rev-vdW-DF2//r2SCAN+rVV10 run on amorphous SiO2 slab terminated with OH at an areal density of 4.1 nm⁻², etch step (*O)2SiF2 + H2(g) → (*O)SiHF2 + *OH (H2 breaking the Si-O back bond; once the site has reacted with 1 HF), at the Si that starts bonded to F at 1.57, F at 1.58, O at 1.60 and O at 1.61 Å, whose 1.61 Å bond breaks, 1.45 nm² cell (remark: r2SCAN+rVV10 missed its lab check on barriers; one patch of a glass that a learned potential made; one site of one small amorphous model; the surface is metastable, as it has a lower form) finished: Ea (from the adsorbed state) = 2.27 eV, transition-state energy relative to the separated reactants = 2.23 eV, energy barrier for the reverse reaction = 1.53 eV
rev-vdW-DF2//r2SCAN+rVV10 run on Si(100)-(2×1) slab fully H-capped at the dimers, one H per dimer atom, etch step (*Si)2(*SiH)SiH + H2O(g) + H2O(g) → (*Si)2SiH(OH) + *SiH2 + H2O(g) (H2O breaking the Si-Si dimer bond, with a second H2O as the proton's relay), 1.18 nm² cell (remark: r2SCAN+rVV10 missed its lab check on barriers) finished: Ea from the adsorbed state = 1.10 eV, transition-state energy relative to the separated reactants = 0.60 eV, reverse activation barrier relative to the adsorbed products = 1.58 eV
rev-vdW-DF2//r2SCAN+rVV10 run on H-covered Si0.5Ge0.5(100) surface (2×1, 1 H on each dimer atom), etch step (*GeH)(*Si)2SiF + HF(g) + H2O(g) → (*Si)2SiF2 + *GeH2 + H2O(g) (HF breaking the Si-Ge dimer bond, with H2O as the proton's relay), at the Si that starts bonded to F at 1.62, Si at 2.35, Si at 2.36 and Ge at 2.46 Å, whose 2.46 Å bond breaks, 1.22 nm² cell (remark: r2SCAN+rVV10 missed its lab check on barriers; one random arrangement of the alloy) finished: Ea (from the adsorbed state) = 0.78 eV, transition-state energy relative to the separated reactants = -0.02 eV, Ea,rev (from adsorbed products) = 1.52 eV, overall energy barrier (largest increase from any state to a subsequent one, including desorption) = 0.79 eV
ωB97M-V//r2SCAN+rVV10 run on amorphous Si3N4 with 4.3 NH2 and 4.3 NH per nm², reaction CH3O3S* + H2 → MeSO3H + H* at a full inhibitor layer of methanesulfonic acid (bound by MeSO3H + NH2* → CH3SO3* + NH3; 3.4 per nm²), 1.16 nm² cell (remark: r2SCAN+rVV10 missed its lab check on layers' densities and losses; its edge-sharing tetrahedra may be unusually reactive; one patch of a glass that a learned potential made; the slab has a lower form) finished: activation barrier relative to the adsorbed state = 2.30 eV, transition-state energy relative to the separated reactants = 2.23 eV, ΔEr for forming the adsorbed products from the non-interacting reactants = 0.97 eV, energy of the separated products relative to the separated reactants = 1.69 eV, desorption energy of the gaseous by-product = 0.71 eV